N3TiVZr (P3m1, No. 156), (0001)-plane biaxial strain: +2.4% | PET-OMat-S (machine-learned potential) | volume per atom 10.5 Å³ per atom